Simulation summary

Formula & Space group & System & Method & Density of states within about 0.4 eV of the Fermi level [states/eV per atom] \\
\hline
PtIn2 & Fm-3m & Na substituting for In, 1 in 16 & DFT-PBEsol & 0.380 \\